When the ligand transfer F* + AlCl(CH3)2 → CH3* + AlFCl(CH3), which hands CH3 to a top Zr atom (originally bonded to 6 F) on β-phase ZrF4(-111) (surface area of 1.80 nm² per cell) is calculated with r2SCAN+rVV10, the d(C–Zr) of the new bond in the product is 2.18 Å.